compound, symmetry, case, theory, remark, result
Cu1 Ni1 Sc1, Cmcm, "(100)-oriented surface, 3.9 Å thick film", HSEsol, doubtful: it includes the strain energy of another functional's geometry, surface formation energy 1.75 J/m^2
Co2 Si2 Zr1, I4/mmm, "Cu_Si defect, 1 out of 10", DFT (PBEsol), -, electronic density of states near the Fermi level (within about 0.4 eV) 0.615 states/eV per atom
InAlSe3, -, "neutral Se vacancy (next to 3 Al) in a sheet, 45-atom cell", r2SCAN+rVV10, doubtful, ionisation energy 6.53 eV
Ga2 La1 Ni1 Ru1, P4/nmm, "(100)-oriented surface, 8.7 Å thick film", DFT-LDA, doubtful: it includes the strain energy of another functional's geometry, surface formation energy 1.54 J/m^2
N3 Na1, R-3m, "(10-10)-oriented surface, 7.4 Å thick film", HSE12s, -, conduction band minimum below the vacuum level 2.42 eV
C7 Hf2 Nb2 Ti3, R-3m, "Zr_Hf defect, with 25% zirconium", r2SCAN meta-GGA, -, length of lattice vector a 3.166 Å; unit cell dimension c 54.09 Å; avg. dopant–NN distance (6 neighbors) 2.303 Å; ΔV/V (per-atom volumes) 0.341 %
Ba1 Fe1 Si3, I4mm, "(100)-oriented surface, 10.6 Å thick film", MACE-MPA-0 (machine-learned potential), -, surface formation energy 0.86 J/m^2
Cu3 Pt1, Pm-3m, "Ca_Cu defect, 1 out of 24", HSE06 hybrid DFT, -, electronic density of states near the Fermi level (within about 0.4 eV) 0.209 states/eV per atom
ScIn2S4, Imma, "Ga substituting for In (4-fold site), 1 in 8", r2SCAN meta-GGA, -, electronic density of states near the Fermi level (within about 0.4 eV) 0.349 states/eV per atom
Ni1 Pd3 Se6, R3, "V_Pd^0 defect (site 1 of 3), 30-atom cell, chemical potentials of the pure elements", r2SCAN meta-GGA, -, formation energy 1.43 eV
Al4 Cl4 S1 Se3, P3m1, -, PET-MAD-S 1.6+D3(BJ) (machine-learned potential), -, bulk modulus B 27 GPa
Co4 Ge2 Si2 Zr3, Immm, "V_Zr^0 defect (12-fold site), 33-atom cell, chemical potentials of the pure elements", HSE06 hybrid DFT, doubtful: it includes the strain energy of another functional's geometry, formation energy 5.08 eV
Al1 C1 Ti2, R-3m, "V_Ti^0 defect, 28-atom cell, chemical potentials of the pure elements", r2SCAN meta-GGA, -, formation energy 5.10 eV
As2 Ba1 Ir1, Cmcm, "(100)-oriented surface, 11.5 Å thick film", DFT (PBEsol), -, electronic density of states near the Fermi level (within about 0.2 eV) 0.467 states/eV per atom
Ag1 At1 Ca2 O6, R3, "Te_At defect, 1 out of 4", MS1, -, calculated widest band gap in the vicinity of the Fermi level 1.950 eV; calculated HOMO-LUMO gap 0.000 eV
Bi1 Fe1 Sc4, C2/c, -, SevenNet-l3i5 (machine-learned potential), -, formation energy per atom -0.41 eV/atom